When the third transition state for cleavage of the Sn–O bond in the SnO₂ cluster model Sn(OH)₃-OSn(OH)₃ by HF₂⁻ in aqueous solution (no further explicit waters, etchant at 1 mol/L, a path on which the metal first binds the new group; at this point: H transfer) is calculated with ωB97M-V/SMD//B3LYP-D4, the WBI of the Sn–O bond to the leaving group is 0.58, the central Sn atomic charge (IAO) is 2.06 e and the q_IAO(leaving O) is -0.94 e.
When the second transition state of attack by aqueous HF with H₃O⁺ on the SnO₂ model cluster Sn(OH)F₂-OSn(OH)₃ (Sn–O cleavage pathway) (3 further explicit waters, etchant at 1 mol/L, its parts already together, a path on which the metal first binds the new group; at this point: Sn-O breaks) is calculated with ωB97M-V/SMD//B3LYP-D4, the WBI of the Sn–O bond to the leaving group is 0.12, the central Sn atomic charge (IAO) is 2.08 e and the q_IAO(leaving O) is -0.86 e.